| crystal | space group | case | theory | remark | ΔE_sub [eV] |
|---|---|---|---|---|---|
| ramsdellite TiO2 | Pnma, No. 62 | rhenium on the titanium site, on 1 of 8 sublattice sites | r2SCAN | - | 5.81 |
| Ir2ZnAl | P4/mmm | Cu substituting for Ir, 1 in 16 | PBEsol | - | 0.64 |
| YCuAl | P31m | In substituting for Al, 1 in 9 | LDA | doubtful: it includes the strain energy of another functional's geometry | 0.05 |
| monoclinic NbMo5 | C2/m, No. 12 | hafnium on the niobium site, on 1 of 6 sublattice sites | r2SCAN | doubtful | 0.11 |
| monoclinic PtBr2I2 | C2/m, No. 12 | sulfur on the bromine site, on 1 of 10 sublattice sites | HSE06+D3(BJ) | - | 1.77 |
| tetragonal AgGa2AsSe2 | I-4m2, No. 119 | tin on the gallium site, on 1 of 10 sublattice sites | PBEsol | - | 1.07 |
| CdI2-type HfTe2 | - | magnesium on the hafnium site, on 1 of 9 sublattice sites | SOGGA | doubtful: it includes the strain energy of another functional's geometry | 1.44 |
| B2 PdAl | - | copper on the aluminum site, on 1 of 16 sublattice sites | r2SCAN+rVV10 | doubtful | 0.83 |
| tetragonal Cu2PS4 | I-42m, No. 121 | antimony on the phosphorus site, on 1 of 8 sublattice sites | r2SCAN | - | 1.05 |
| orthorhombic W2TiMoTe8 | Pmm2, No. 25 | antimony on the titanium site, on 1 of 4 sublattice sites | r2SCAN+rVV10 | - | 3.54 |
| monoclinic CaSeO3 | P21/c, No. 14 | antimony on the selenium site, on 1 of 8 sublattice sites | r2SCAN | doubtful: two programs disagree under PBEsol | 0.37 |
| triclinic Ga2AlB3As6 | P1, No. 1 | phosphorus on the arsenic site (site 5 of 6), on 1 of 24 sublattice sites | PET-OMAD-S (machine-learned potential) | - | -0.38 |
| orthorhombic CrFeIr2 | Pmm2, No. 25 | tungsten on the chromium site, on 1 of 8 sublattice sites | PBEsol | doubtful: the cells may be in different spin or electronic states, so their differences needn't come from the stated change | 0.01 |
| Sc2S | P63mc | Se substituting for S, 1 in 8 | r2SCAN | - | 0.85 |
| monoclinic RbCrCl3 | C2/c, No. 15 | bismuth on the chromium site (site 2 of 2), on 1 of 8 sublattice sites | r2SCAN | not the ground state | 2.16 |
| tetragonal Hf2NbCN2 | I4mm, No. 107 | tantalum on the hafnium site (next to 4 C and 2 N), on 1 of 10 sublattice sites | SCAN | doubtful: it includes the strain energy of another functional's geometry | 1.16 |
| SrPt3P | C2/m | Pd substituting for Pt (12-fold site), 1 in 18 | r2SCAN | - | 0.00 |
| hexagonal Ba4SrInAl5 | P-6m2, No. 187 | lanthanum on the barium site (14-fold site), on 1 of 12 sublattice sites | PET-OMAD-S (machine-learned potential) | - | -0.44 |
| orthorhombic Zr3AlN | Cmcm, No. 63 | tantalum on the zirconium site (14-fold site), on 1 of 18 sublattice sites | PBEsol | - | 0.77 |
| ZrIrCo4 | F-43m | Ni substituting for Co, 1 in 16 | HSE06 | doubtful: it includes the strain energy of another functional's geometry | -1.21 |
| hexagonal Zn4S3Se | P63mc, No. 186 | bromine on the selenium site, on 1 of 6 sublattice sites | HSE06 | doubtful: it includes the strain energy of another functional's geometry | 2.12 |
| tetragonal MnGaGe | P4/nmm, No. 129 | titanium on the gallium site, on 1 of 8 sublattice sites | r2SCAN+rVV10 | doubtful: it includes the strain energy of another functional's geometry | -0.39 |
| monoclinic In3Ga2Al3As8 | Cm, No. 8 | tin on the aluminum site (site 1 of 3), on 1 of 9 sublattice sites | SCAN+rVV10 | doubtful: it includes the strain energy of another functional's geometry | 1.77 |
| 1T-SiTe2 | P-3m1, No. 164 | iodine on the tellurium site, on 1 of 36 sublattice sites | r2SCAN+D3(BJ) | - | -0.68 |
| monoclinic CaV2O6 | C2/m, No. 12 | sulfur on the oxygen site (site 1 of 3), on 1 of 36 sublattice sites | r2SCAN+rVV10 | - | 2.83 |
| α-HgS | - | tungsten on the mercury site, on 1 of 12 sublattice sites | rVV10 | - | 1.64 |
| cubic Ti3Sn | Pm-3m, No. 221 | potassium on the titanium site, on 1 of 24 sublattice sites | r2SCAN+SOC | - | 3.69 |
| La2PtN2 | I4/mmm | C substituting for N, 1 in 10 | PBEsol | - | 2.91 |
| GeSbTe3 | - | selenium on the antimony site in a sheet, on 1 of 8 sublattice sites | MACE-MPA-0 (machine-learned potential) | - | 1.06 |
| orthorhombic YPt5Pd2 | Pbam, No. 55 | gold on the palladium site, on 1 of 8 sublattice sites | optB88-vdW | doubtful: it includes the strain energy of another functional's geometry | 0.15 |
| Ruddlesden–Popper Ba3Sn2O7 | - | vanadium on the tin site, on 1 of 4 sublattice sites | PBEsol | - | -1.95 |
| Na2AgPbCl6 | R3 | S substituting for Cl (site 2 of 2), 1 in 24 | LDA | doubtful: it includes the strain energy of another functional's geometry | 2.19 |